Relaxed structures from a DFT study of interstitial O near the interface of SiO2 on the polar faces of 4H-SiC

They can include metastable forms and reference structures, such as a clean host or a free molecule. Learned potentials proposed many of the starting structures, and made any amorphous part.

A periodic cell (C91H8O64Si120, charge -2), relaxed in r2SCAN:
283
Lattice="11.0972 0 0 -0.4268 11.089 0 -0.8096 0.6209 25.9901" pbc="T T T"
C 4.185 4.629 0.156
C 0.901 5.276 0.47
C 4.912 1.671 0.625
C 6.17 6.863 0.641
C 3.148 7.554 0.624
C 7.94 1.036 0.733
C 1.874 2.368 0.722
C 9.988 3.055 0.742
Si 2.74 5.675 0.724
C 8.277 9.028 0.695
C 10.848 0.12 0.756
C 7.032 3.889 0.758
C 9.167 6.064 0.791
C 0.178 8.299 0.782
C 5.282 9.802 0.773
C 2.317 10.541 0.75
Si 5.719 5.131 1.212
Si 6.569 2.18 1.341
Si 3.56 3.059 1.253
Si 0.608 3.594 1.321
Si 7.848 7.321 1.342
Si 4.867 8.054 1.322
Si 7.016 10.318 1.265
Si 4.028 11.068 1.349
Si 1.47 0.669 1.375
Si 8.73 4.316 1.381
Si -0.211 6.573 1.364
Si 1.892 8.79 1.352
Si 9.984 9.508 1.375
Si 9.622 1.375 1.477
O 2.742 4.628 2.001
C 5.693 5.115 3.149
C 6.599 2.157 3.232
C 3.656 2.83 3.214
C 0.601 3.629 3.221
C -0.217 6.577 3.241
C 7.862 7.324 3.222
C 4.886 8.075 3.207
C 1.894 8.825 3.235
C 7.034 10.32 3.184
C 4.038 11.023 3.235
C 1.471 0.683 3.256
C 9.604 1.398 3.314
C 8.73 4.364 3.251
C 9.997 9.529 3.254
Si 2.376 4.179 3.729
Si 5.298 3.385 3.844
Si 7.416 5.59 3.829
Si 6.586 8.584 3.83
Si 6.165 0.437 3.853
Si 3.199 1.169 3.872
Si 0.217 1.93 3.901
Si 8.298 2.64 3.878
Si 10.455 4.854 3.875
Si 4.49 6.374 3.922
Si 9.578 7.801 3.865
Si 3.606 9.3 3.863
Si 0.618 10.051 3.877
Si 8.726 10.765 3.886
C 2.761 5.955 3.955
Si 1.451 7.137 3.957
C 7.455 5.597 5.736
C 6.592 8.593 5.736
C 6.166 0.428 5.755
C 3.186 1.159 5.777
C 0.191 1.914 5.786
C 8.297 2.642 5.766
C 5.316 3.399 5.759
C 2.324 4.051 5.752
C 10.452 4.87 5.769
C 4.583 6.383 5.815
C 1.378 7.183 5.839
C 9.559 7.822 5.759
C 3.602 9.298 5.772
C 0.61 10.065 5.777
C 8.721 10.773 5.774
Si 2.755 5.872 6.045
Si 7.852 7.337 6.35
Si 1.475 0.693 6.398
Si 9.582 1.411 6.376
Si 6.581 2.154 6.374
Si 3.596 2.9 6.388
Si 0.658 3.639 6.382
Si 8.741 4.373 6.361
Si 5.758 5.119 6.398
Si -0.251 6.606 6.407
Si 4.904 8.084 6.405
Si 1.882 8.835 6.424
Si 10.005 9.544 6.386
Si 7.016 10.295 6.389
Si 4.032 11.024 6.393
C 2.756 5.861 8.243
C 7.856 7.34 8.242
C 1.475 0.687 8.301
C 9.576 1.404 8.262
C 6.583 2.135 8.269
C 3.619 2.892 8.302
C 0.634 3.64 8.273
C 8.727 4.366 8.256
C 5.738 5.112 8.279
C -0.236 6.59 8.281
C 4.889 8.089 8.298
C 1.905 8.827 8.312
C 10.006 9.546 8.284
C 7.013 10.292 8.294
C 4.036 11.032 8.302
Si 9.152 6.12 8.841
Si 7.875 0.928 8.914
Si 4.882 1.667 8.941
Si 1.909 2.421 8.92
Si 10.04 3.122 8.853
Si 6.992 3.863 8.851
Si 4.01 4.64 8.89
Si 1.076 5.367 8.884
Si 6.158 6.84 8.895
Si 3.178 7.555 8.896
Si 0.194 8.311 8.905
Si 8.293 9.054 8.9
Si 5.306 9.798 8.934
Si 2.331 10.542 8.927
Si -0.665 11.279 8.906
C 10.044 3.103 10.725
C 6.985 3.852 10.709
C 9.15 6.126 10.696
C 7.877 0.93 10.838
C 1.904 2.42 10.84
C 4.035 4.62 10.829
C 1.047 5.354 10.825
C 6.163 6.839 10.803
C 3.189 7.581 10.829
C 0.188 8.307 10.805
C 8.292 9.053 10.808
C 5.309 9.797 10.846
C 2.325 10.541 10.823
C -0.671 11.283 10.81
C 4.882 1.659 10.882
Si 8.728 4.361 11.119
Si 1.47 0.689 11.417
Si 5.763 5.098 11.393
Si 2.761 5.855 11.446
Si -0.26 6.567 11.398
Si 7.875 7.307 11.4
Si 1.896 8.809 11.421
Si 10.01 9.551 11.404
Si 7.019 10.287 11.449
Si 9.585 1.435 11.457
Si 6.604 2.17 11.46
Si 3.601 2.914 11.494
Si 0.601 3.635 11.452
Si 4.894 8.069 11.466
Si 4.019 11.01 11.487
C 8.736 4.345 12.846
C 1.472 0.685 13.284
C 5.812 5.086 13.288
C -0.289 6.541 13.312
C 7.897 7.279 13.305
C 1.874 8.804 13.306
C 10.012 9.566 13.283
C 7.02 10.285 13.347
C 6.617 2.181 13.405
C 0.561 3.632 13.419
C 2.78 5.867 13.365
C 4.915 8.061 13.424
C 4.015 10.987 13.417
C 9.581 1.459 13.452
C 3.581 2.926 13.47
Si 7.632 5.445 13.815
Si 8.353 2.886 13.901
Si 10.195 4.801 13.865
Si 4.547 6.304 13.931
Si 1.418 7.078 13.901
Si 9.594 7.821 13.861
Si 0.615 10.051 13.896
Si 8.727 10.785 13.946
Si 6.165 0.431 13.972
Si 3.16 1.156 13.972
Si 0.223 1.883 14.005
Si 5.342 3.417 13.972
Si 2.248 4.201 14.029
Si 6.657 8.532 13.978
Si 3.552 9.222 14.039
C 8.718 4.415 15.17
H 1.26 7.152 15.35
O 9.538 7.953 15.498
O 0.669 10.215 15.55
O 6.048 0.422 15.593
O 2.956 1.035 15.612
O 5.493 3.622 15.614
O 4.774 6.165 15.571
O 6.984 8.569 15.619
O 8.731 10.526 15.586
O 0.427 1.665 15.676
O 2.004 4.479 15.65
O 3.32 8.947 15.666
Si 8.484 9.012 16.145
Si 1.53 0.548 16.233
H 8.699 4.457 16.256
Si 5.171 4.914 16.533
Si 6.218 0.733 17.149
H 10.387 1.728 17.078
Si 2.386 5.128 17.084
O 2.425 6.745 17.115
Si 3.076 8.237 17.114
O 7.436 1.778 17.316
O 3.866 4.577 17.433
O 6.263 5.272 17.668
O 8.751 8.953 17.716
O 4.881 1.428 17.762
O 4.545 8.156 17.778
O 1.222 11.494 17.837
O 10.004 1.513 17.942
O 6.089 10.391 17.868
O 2.1 9.097 18.083
O 1.45 4.536 18.263
Si 8.599 2.138 18.38
O 8.717 3.76 18.513
Si 5.575 9.051 18.628
O 8.94 6.466 18.701
Si 8.388 7.975 18.945
Si 1.474 10.314 18.95
O 6.775 8.055 19.055
Si 4.54 2.196 19.152
O 2.975 2.581 19.249
Si 5.874 5.022 19.262
O 5.471 3.468 19.419
Si 8.698 5.058 19.484
Si 1.849 3.678 19.592
O 0.057 9.997 19.648
H 4.833 5.922 19.747
O 8.151 1.437 19.769
O 4.825 9.542 19.954
O 7.224 5.206 20.139
O 0.508 2.961 20.152
O 2.491 10.655 20.187
O 4.941 1.152 20.311
O 9.052 8.563 20.281
O 9.804 4.844 20.634
Si 4.049 10.744 20.682
O 2.394 4.68 20.763
Si 10.091 9.674 20.826
Si 8.658 1.148 21.274
Si -0.508 3.573 21.275
O 9.242 10.968 21.293
O 9.526 2.453 21.707
O 0.972 6.673 21.734
Si 1.657 5.246 22.101
O -0.227 9.021 22.083
O 7.337 0.914 22.191
O 4.547 10.609 22.213
O 0.448 4.182 22.451
Si 0.129 7.603 22.763
O 9.824 6.829 23.116
Si 5.623 11.493 23.074
O 2.663 5.512 23.32
O 5.185 1.495 23.824
O 4.218 3.647 24.018
O 8.664 4.437 24.017
O 1.111 7.84 24.044
O 5.225 6.025 24.096
O 3.906 8.133 24.249
O 6.677 8.293 24.217
O 2.632 1.573 24.349
O 9.713 2.042 24.297
O 2.325 10.074 24.31
O 8.725 10.383 24.325
O 6.187 10.669 24.318
O -0.004 11.287 24.317
Si 3.857 5.149 24.381
Si 9.396 5.875 24.361
Si 4.082 2.22 24.739
Si 5.344 7.512 24.757
Si 2.415 8.526 24.759
Si 7.335 9.678 24.84
Si 1.497 11.32 24.905
Si 9.629 11.652 24.891
Si 8.73 3.127 25.023
O -0.284 5.61 25.091
O 7.394 2.134 25.313
O 8.417 6.748 25.313
H 0.993 2.959 25.618
H 6.271 4.476 25.655
H -0.639 8.908 25.676
H 4.45 10.441 25.67

A periodic cell (C91H8O64Si120, charge +1, net moment 1 μB), relaxed in r2SCAN:
283
Lattice="11.0972 0 0 -0.4268 11.089 0 -0.8096 0.6209 25.9901" pbc="T T T"
C 0.614 5.666 0.198
C 4.142 4.597 0.541
C 4.961 1.605 0.635
C 3.107 7.55 0.648
C 10.842 0.152 0.748
C 7.971 1.047 0.746
C 10.059 3.098 0.746
C 6.118 6.862 0.687
C 8.247 9.048 0.689
C 2.325 10.509 0.749
C 1.949 2.287 0.751
C 7.069 3.872 0.771
C 9.052 6.101 0.758
C 0.133 8.399 0.783
C 5.285 9.793 0.772
O 1.521 4.909 0.936
Si 3.679 2.852 1.246
Si 5.798 5.114 1.305
Si 2.977 5.81 1.316
Si 10.71 6.729 1.321
Si 7.786 7.357 1.344
Si 4.854 8.072 1.338
Si 7.015 10.326 1.274
Si 1.475 0.597 1.38
Si 6.609 2.168 1.355
Si 0.676 3.404 1.407
Si 8.753 4.337 1.385
Si 1.868 8.797 1.357
Si 9.941 9.566 1.375
Si 4.032 11.022 1.357
Si 9.642 1.388 1.488
C 6.608 2.147 3.236
C 3.645 2.88 3.166
C 0.651 3.593 3.241
C 8.754 4.356 3.247
C 5.759 5.106 3.202
C 2.815 5.831 3.182
C -0.205 6.559 3.182
C 7.877 7.323 3.221
C 4.885 8.066 3.219
C 1.908 8.794 3.231
C 7.035 10.314 3.188
C 4.043 11.025 3.235
C 1.48 0.651 3.256
C 9.615 1.395 3.32
C 9.997 9.532 3.25
Si 2.379 4.103 3.845
Si 1.509 7.062 3.831
Si 6.599 8.577 3.843
Si 6.176 0.426 3.867
Si 3.199 1.162 3.865
Si 0.223 1.875 3.928
Si 8.311 2.633 3.891
Si 5.333 3.381 3.855
Si 10.463 4.841 3.854
Si 7.461 5.595 3.859
Si 4.498 6.342 3.869
Si 9.59 7.805 3.862
Si 3.614 9.299 3.872
Si 0.622 10.017 3.886
Si 8.727 10.756 3.901
C 5.329 3.378 5.749
C 2.362 4.114 5.738
C 10.466 4.848 5.738
C 7.462 5.593 5.743
C 1.503 7.062 5.726
C 9.604 7.799 5.746
C 6.604 8.565 5.737
C 6.181 0.414 5.755
C 3.198 1.165 5.761
C 0.216 1.893 5.792
C 8.312 2.631 5.766
C 4.48 6.341 5.75
C 3.619 9.297 5.761
C 0.633 10.024 5.772
C 8.735 10.755 5.776
Si 1.496 0.662 6.412
Si 9.591 1.394 6.394
Si 6.601 2.134 6.387
Si 3.631 2.884 6.399
Si 0.655 3.626 6.383
Si 8.749 4.36 6.371
Si 5.753 5.106 6.378
Si 2.778 5.84 6.387
Si -0.201 6.572 6.367
Si 7.882 7.325 6.364
Si 4.902 8.068 6.388
Si 1.918 8.79 6.39
Si 10.022 9.527 6.398
Si 7.027 10.277 6.404
Si 4.05 11.02 6.4
C 8.75 4.357 8.245
C -0.198 6.579 8.24
C 7.88 7.332 8.236
C 1.493 0.668 8.294
C 9.592 1.391 8.26
C 6.598 2.126 8.264
C 3.629 2.884 8.29
C 0.658 3.628 8.257
C 5.746 5.11 8.252
C 2.774 5.841 8.28
C 4.902 8.065 8.274
C 1.92 8.792 8.277
C 10.024 9.532 8.279
C 7.029 10.28 8.29
C 4.049 11.019 8.291
Si 7.011 3.856 8.848
Si 9.178 6.113 8.834
Si 7.889 0.917 8.927
Si 1.924 2.4 8.933
Si 10.055 3.106 8.86
Si 4.05 4.608 8.928
Si 1.067 5.346 8.918
Si 6.182 6.831 8.9
Si 3.203 7.565 8.927
Si 0.211 8.299 8.907
Si 8.311 9.045 8.912
Si 5.324 9.784 8.935
Si 2.345 10.52 8.924
Si -0.65 11.264 8.916
Si 4.898 1.651 8.951
C 10.066 3.096 10.718
C 7.001 3.848 10.697
C 9.177 6.12 10.681
C 7.893 0.923 10.834
C 1.921 2.41 10.836
C 4.052 4.61 10.832
C 1.065 5.344 10.825
C 6.182 6.831 10.793
C 3.207 7.568 10.829
C 0.207 8.295 10.796
C 8.31 9.046 10.805
C 5.324 9.785 10.835
C 2.34 10.523 10.809
C -0.654 11.274 10.804
C 4.895 1.651 10.876
Si 8.748 4.355 11.118
Si 1.486 0.675 11.421
Si 5.786 5.093 11.404
Si -0.244 6.562 11.411
Si 7.897 7.3 11.404
Si 1.909 8.799 11.432
Si 10.027 9.543 11.41
Si 9.601 1.426 11.466
Si 6.621 2.164 11.466
Si 3.615 2.902 11.513
Si 0.618 3.623 11.47
Si 2.778 5.844 11.47
Si 4.916 8.06 11.478
Si 7.034 10.28 11.455
Si 4.035 10.998 11.492
C 8.753 4.34 12.841
C 1.49 0.679 13.277
C 5.829 5.081 13.284
C -0.272 6.536 13.313
C 7.914 7.273 13.299
C 1.89 8.797 13.306
C 10.03 9.56 13.278
C 7.033 10.281 13.342
C 9.598 1.454 13.441
C 6.633 2.177 13.398
C 0.579 3.628 13.423
C 2.796 5.859 13.375
C 4.932 8.055 13.419
C 4.031 10.981 13.409
C 3.596 2.922 13.474
Si 7.65 5.44 13.817
Si 8.369 2.88 13.9
Si 10.209 4.795 13.87
Si 4.567 6.299 13.941
Si 1.433 7.074 13.914
Si 9.609 7.818 13.866
Si 0.631 10.047 13.902
Si 8.742 10.781 13.945
Si 6.179 0.428 13.98
Si 3.177 1.148 13.975
Si 0.239 1.876 14.007
Si 5.361 3.413 13.979
Si 6.675 8.529 13.981
Si 3.569 9.217 14.047
Si 2.26 4.196 14.064
C 8.733 4.409 15.166
H 1.272 7.148 15.361
O 9.551 7.954 15.497
O 0.685 10.217 15.549
O 6.049 0.431 15.595
O 2.973 1.031 15.607
O 5.524 3.624 15.611
O 4.804 6.164 15.571
O 7.001 8.57 15.614
O 8.747 10.528 15.578
O 0.443 1.665 15.668
O 2.005 4.48 15.683
O 3.341 8.943 15.664
Si 8.499 9.018 16.147
Si 1.546 0.552 16.236
H 8.713 4.451 16.252
Si 5.199 4.913 16.539
H 10.411 1.754 17.103
Si 2.414 5.133 17.121
O 2.458 6.749 17.112
Si 3.09 8.248 17.125
Si 6.22 0.755 17.155
O 7.448 1.796 17.298
O 3.894 4.565 17.43
O 6.289 5.284 17.669
O 8.767 8.973 17.716
O 1.666 0.429 17.838
O 4.888 1.465 17.769
O 4.548 8.189 17.807
O 6.085 10.418 17.884
O 10.015 1.533 17.959
O 2.095 9.109 18.071
Si 8.602 2.162 18.369
O 1.522 4.595 18.363
O 8.728 3.782 18.516
O 8.965 6.488 18.695
Si 5.589 9.075 18.652
Si 8.4 7.991 18.941
Si 1.489 10.333 18.942
O 6.79 8.071 19.055
Si 4.575 2.225 19.171
O 3.018 2.626 19.333
Si 5.898 5.045 19.265
O 5.519 3.486 19.436
Si 8.713 5.085 19.479
Si 1.896 3.72 19.689
H 4.842 5.935 19.739
O 0.073 10.026 19.651
O 8.138 1.459 19.757
O 4.872 9.558 20.008
O 7.245 5.248 20.146
O 0.542 2.996 20.216
O 2.514 10.672 20.174
O 4.984 1.165 20.316
O 9.061 8.583 20.28
O 9.811 4.872 20.644
Si 4.062 10.767 20.681
Si 10.089 9.71 20.802
O 2.408 4.674 20.936
Si 8.655 1.171 21.25
Si -0.522 3.595 21.289
O 9.244 10.998 21.291
O 9.504 2.478 21.714
O 0.95 6.678 21.803
O -0.245 9.061 22.086
O 7.349 0.927 22.196
Si 1.6 5.248 22.223
O 4.499 10.677 22.247
O 0.369 4.202 22.53
Si 0.065 7.64 22.749
Si 5.612 11.559 23.045
O 9.728 6.882 23.084
O 2.468 5.54 23.574
O 5.244 1.657 23.774
O 8.579 4.441 24.016
O 0.974 7.85 24.098
O 4.01 3.693 24.229
O 6.568 8.324 24.246
O 9.745 2.071 24.297
Si 9.236 5.915 24.267
O 5.082 5.973 24.306
O 3.824 8.083 24.276
O 2.292 10.013 24.328
O 8.672 10.411 24.331
O 6.128 10.738 24.333
O -0.021 11.271 24.333
O 2.665 1.496 24.358
Si 3.668 5.184 24.614
Si 4.083 2.191 24.732
Si 5.265 7.514 24.804
Si 2.326 8.463 24.765
Si 7.263 9.72 24.825
Si 1.484 11.269 24.894
Si 9.609 11.66 24.869
Si 8.748 3.136 25.009
O -0.45 5.605 25.076
O 7.431 2.148 25.34
O 8.309 6.769 25.287
H 1.04 2.932 25.647
H 6.265 4.49 25.666
H -0.673 8.996 25.677
H 4.443 10.424 25.669

A periodic cell (C91H8O64Si120, charge +2), relaxed in r2SCAN:
283
Lattice="11.0972 0 0 -0.4268 11.089 0 -0.8096 0.6209 25.9901" pbc="T T T"
C 0.548 5.599 0.193
C 4.125 4.602 0.54
C 4.957 1.607 0.63
C 3.112 7.556 0.644
C 10.845 0.144 0.737
C 7.965 1.038 0.74
C 1.95 2.287 0.74
C 10.05 3.084 0.735
C 9.073 6.077 0.743
C 6.129 6.855 0.68
C 8.252 9.038 0.681
C 2.33 10.51 0.738
C 7.061 3.866 0.763
C 0.152 8.399 0.757
C 5.287 9.792 0.764
O 1.488 4.95 0.864
Si 3.68 2.851 1.25
Si 5.795 5.111 1.308
Si 3.006 5.838 1.335
Si 10.696 6.774 1.344
Si 4.868 8.075 1.339
Si 7.015 10.319 1.273
Si 1.478 0.587 1.377
Si 6.603 2.161 1.357
Si 0.647 3.325 1.43
Si 8.741 4.316 1.388
Si 7.79 7.358 1.352
Si 1.884 8.807 1.36
Si 9.941 9.564 1.371
Si 4.036 11.023 1.355
Si 9.634 1.365 1.488
C 1.481 0.649 3.249
C 6.607 2.144 3.232
C 3.644 2.877 3.162
C 0.651 3.594 3.233
C 8.753 4.352 3.241
C 5.757 5.104 3.199
C 2.807 5.829 3.178
C -0.203 6.558 3.175
C 7.879 7.319 3.218
C 4.886 8.063 3.214
C 1.909 8.794 3.226
C 10 9.527 3.242
C 7.037 10.31 3.183
C 4.043 11.022 3.23
C 9.615 1.391 3.315
Si 2.383 4.098 3.847
Si 1.512 7.067 3.838
Si 6.599 8.576 3.848
Si 6.177 0.423 3.87
Si 3.201 1.158 3.868
Si 0.222 1.865 3.934
Si 8.309 2.627 3.895
Si 5.333 3.377 3.859
Si 10.458 4.838 3.856
Si 7.458 5.591 3.863
Si 4.501 6.34 3.874
Si 9.584 7.809 3.871
Si 3.617 9.3 3.875
Si 0.623 10.015 3.89
Si 8.726 10.751 3.903
C 5.329 3.376 5.746
C 2.361 4.113 5.732
C 10.466 4.847 5.731
C 7.462 5.591 5.74
C 4.479 6.339 5.747
C 1.502 7.061 5.723
C 9.605 7.797 5.744
C 6.605 8.562 5.734
C 6.182 0.412 5.752
C 3.198 1.163 5.758
C 0.217 1.892 5.789
C 8.313 2.628 5.763
C 3.62 9.295 5.758
C 0.633 10.023 5.769
C 8.736 10.752 5.772
Si 1.498 0.661 6.416
Si 9.591 1.391 6.398
Si 6.601 2.132 6.391
Si 3.632 2.881 6.403
Si 0.655 3.625 6.387
Si 8.748 4.357 6.375
Si 5.752 5.103 6.382
Si 2.778 5.838 6.391
Si -0.2 6.57 6.371
Si 7.881 7.322 6.369
Si 4.902 8.066 6.393
Si 1.92 8.79 6.395
Si 10.024 9.527 6.403
Si 7.028 10.275 6.408
Si 4.051 11.019 6.405
C 8.752 4.356 8.242
C -0.197 6.578 8.238
C 7.881 7.331 8.235
C 1.494 0.667 8.292
C 9.593 1.389 8.259
C 6.598 2.124 8.263
C 3.63 2.883 8.288
C 0.659 3.627 8.254
C 5.746 5.109 8.251
C 2.774 5.84 8.278
C 4.903 8.063 8.273
C 1.921 8.791 8.276
C 10.025 9.53 8.278
C 7.03 10.278 8.289
C 4.05 11.018 8.29
Si 9.179 6.112 8.837
Si 7.89 0.916 8.931
Si 1.925 2.399 8.937
Si 10.056 3.105 8.862
Si 7.012 3.855 8.851
Si 4.051 4.607 8.931
Si 1.068 5.345 8.922
Si 6.182 6.83 8.904
Si 3.204 7.564 8.93
Si 0.212 8.297 8.911
Si 8.312 9.044 8.916
Si 5.325 9.783 8.939
Si 2.347 10.519 8.927
Si -0.649 11.263 8.919
Si 4.899 1.649 8.955
C 10.067 3.095 10.717
C 7.003 3.848 10.696
C 9.178 6.119 10.681
C 7.894 0.922 10.833
C 1.922 2.41 10.835
C 4.054 4.61 10.831
C 1.067 5.343 10.825
C 6.183 6.83 10.794
C 3.208 7.567 10.829
C 0.208 8.294 10.795
C 8.311 9.045 10.805
C 5.325 9.784 10.834
C 2.342 10.523 10.808
C -0.653 11.273 10.804
C 4.896 1.651 10.875
Si 8.749 4.355 11.121
Si 1.487 0.675 11.424
Si 5.788 5.093 11.407
Si -0.242 6.561 11.415
Si 7.898 7.299 11.408
Si 1.911 8.799 11.435
Si 10.029 9.542 11.413
Si 9.603 1.426 11.469
Si 6.622 2.163 11.469
Si 3.616 2.902 11.516
Si 0.619 3.623 11.474
Si 2.779 5.843 11.473
Si 4.918 8.06 11.482
Si 7.036 10.28 11.459
Si 4.036 10.998 11.494
C 8.755 4.34 12.843
C 1.492 0.679 13.278
C 5.83 5.081 13.285
C -0.27 6.536 13.314
C 7.916 7.273 13.301
C 1.892 8.797 13.307
C 10.032 9.56 13.279
C 7.035 10.282 13.344
C 9.6 1.455 13.44
C 6.635 2.177 13.398
C 0.581 3.628 13.423
C 2.797 5.859 13.376
C 4.934 8.055 13.42
C 4.033 10.981 13.41
C 3.598 2.922 13.474
Si 7.652 5.439 13.819
Si 8.371 2.881 13.901
Si 10.211 4.795 13.872
Si 4.569 6.299 13.943
Si 1.435 7.074 13.917
Si 9.611 7.818 13.87
Si 0.633 10.047 13.905
Si 8.745 10.781 13.946
Si 6.18 0.428 13.982
Si 3.179 1.149 13.977
Si 0.241 1.876 14.008
Si 5.363 3.413 13.981
Si 6.677 8.529 13.985
Si 3.571 9.217 14.049
Si 2.262 4.197 14.065
C 8.735 4.409 15.167
H 1.274 7.149 15.364
O 9.553 7.956 15.5
O 6.049 0.435 15.597
O 2.975 1.033 15.608
O 5.526 3.624 15.613
O 4.805 6.163 15.573
O 7.004 8.573 15.618
O 0.688 10.218 15.55
O 8.751 10.532 15.579
O 0.444 1.665 15.669
O 2.009 4.481 15.684
O 3.344 8.943 15.665
Si 8.503 9.021 16.15
Si 1.548 0.554 16.235
H 8.715 4.452 16.253
Si 5.201 4.913 16.541
H 10.415 1.748 17.105
Si 2.418 5.136 17.121
O 2.462 6.751 17.115
Si 3.095 8.249 17.126
Si 6.223 0.76 17.156
O 7.451 1.802 17.299
O 3.897 4.565 17.434
O 6.291 5.285 17.672
O 8.773 8.982 17.72
O 1.667 0.433 17.839
O 4.893 1.469 17.777
O 4.552 8.192 17.811
O 6.089 10.424 17.887
O 10.02 1.54 17.964
O 2.099 9.111 18.074
Si 8.606 2.168 18.367
O 1.525 4.598 18.366
O 8.734 3.788 18.522
O 8.97 6.497 18.7
Si 5.593 9.08 18.652
Si 8.405 8 18.942
Si 1.495 10.337 18.939
O 6.796 8.079 19.062
Si 4.58 2.23 19.176
O 3.02 2.626 19.343
Si 5.897 5.052 19.266
O 5.519 3.494 19.448
Si 8.71 5.094 19.477
Si 1.9 3.721 19.686
H 4.842 5.943 19.742
O 0.082 10.031 19.659
O 8.141 1.468 19.758
O 4.88 9.562 20.012
O 7.245 5.257 20.15
O 0.545 3.006 20.227
O 2.517 10.677 20.175
O 4.989 1.172 20.326
O 9.068 8.588 20.289
O 9.804 4.886 20.653
Si 4.065 10.771 20.676
Si 10.09 9.723 20.799
O 2.41 4.678 20.94
Si 8.658 1.181 21.247
Si -0.527 3.606 21.286
O 9.249 11.009 21.3
O 9.502 2.49 21.723
O 0.963 6.697 21.808
O -0.248 9.078 22.101
O 7.357 0.934 22.204
Si 1.6 5.254 22.215
O 4.497 10.679 22.25
O 0.356 4.228 22.538
Si 0.077 7.659 22.741
Si 5.612 11.563 23.035
O 9.737 6.883 23.083
O 2.451 5.547 23.585
O 5.25 1.663 23.775
O 8.572 4.437 24.015
O 0.95 7.829 24.132
O 3.998 3.695 24.23
Si 9.154 5.932 24.212
O 6.568 8.32 24.235
O 9.742 2.067 24.292
O 5.081 5.969 24.304
O 3.819 8.076 24.273
O 2.277 10.001 24.311
O 8.673 10.401 24.326
O 6.125 10.74 24.33
O -0.021 11.269 24.325
O 2.667 1.492 24.35
Si 3.661 5.186 24.607
Si 4.083 2.19 24.724
Si 5.264 7.512 24.794
Si 2.326 8.459 24.76
Si 7.257 9.721 24.813
Si 1.486 11.267 24.88
Si 9.608 11.652 24.855
Si 8.734 3.114 25
O -0.506 5.636 25.101
O 7.421 2.139 25.335
O 8.285 6.768 25.283
H 1.038 2.925 25.637
H 6.253 4.483 25.658
H -0.664 9.011 25.652
H 4.447 10.422 25.661
